When Ti-site Ru in rutile O2Ti in P4_2/mnm (N↑ − N↓ equivalent to 2 μB at q = +2 and 3 μB at q = +1) is calculated with HSE06 hybrid DFT (remark: depends on the cell's size; the host also self-traps holes; such energies were too low in their lab check), the vertical photoionization energy (hole release from charge +2) is 1.47 eV.

We ran HSE06 hybrid DFT on Ni at an interstitial site in monoclinic HfO2 (N↑ − N↓ equivalent to 1 μB at q = +1 and 0 μB at q = 0) (remark: a lower electronic state was found; such energies were too low in their lab check) and found that its vertical photoionization energy (electron release from charge 0) is 2.88 eV.

When O-site Se in monoclinic O2Zr (O site with 3 Zr ligands, mean bond length 2.09 Å, net spin moment 0 μB when the charge is +4 and 1 μB when it is +3, metastable geometry at charge +4) is calculated with r2SCAN meta-GGA (remark: it has rearranged away from the named sites; one charge is never the lowest (negative U); the host also self-traps holes; such energies were too low in their lab check), the vertical photoionization energy (hole release from charge +4) is 2.75 eV.

When O-site Se in β-Ga2O3 in C2/m (on O bonded to 4 Ga at 2.01 Å on average, magnetization 0 μB per cell at charge +6 and 1 μB per cell at charge +5) is calculated with HISS (remark: it has rearranged away from the named sites; one charge is never the lowest (negative U); an unsure charge correction; the host also self-traps holes; such values missed their lab check), the vertical photoionization energy (hole release from charge +6) is 4.22 eV.